Calculations on a Si dangling bond with mixed back-bonding (two C, one N) near nitrided-SiO₂-covered 4H-SiC(112̄0) (0.6 Å into the 4H-SiC from interface 2, total charge 0, reaction: Si-H + HF → Si-F + H2) with r2SCAN + harmonic transition-state theory (remark: one path at one site in one model; only H's modes are counted; no tunnelling; not checked against measurements) yield a k_f,H/k_f,D at 125 °C of 2.9, a k_f,H/k_f,D at 400 °C of 2.1, a kinetic isotope effect on the reverse rate constant, k_H/k_D, at 125 °C of 2.4 and a kinetic isotope effect on the reverse rate constant, k_H/k_D, at 400 °C of 2.1. Calculations on Hf(NEt2)4 adsorbed on bare Cu(111) (adsorbed as the whole molecule, 0.67 per square nanometre) with vdW-DF2 (remark: the same calculation in r2SCAN+rVV10 missed its lab check) yield a binding energy to the surface (negative if bound) of -1.02 eV.